Calculated properties

Mg2AgInSe4 (I-42m), Au substituting for Mg, 6.25% Au | DD-r2SCANH | computed widest band gap in the vicinity of the Fermi level 1.303 eV | total spin magnetic moment of the cell 1 μ_B | maximum spin magnetic moment on a single atom 0.245 μ_B
Co₂TiSc (P4/mmm) | BEEF-vdW | near-Fermi-level density of states (DOS, window half-width ≈ 0.4 eV) 0.733 states/eV per atom | spin polarisation of the electronic states near the Fermi level 17.66 % | maximum spin magnetic moment on a single atom 0.744 μ_B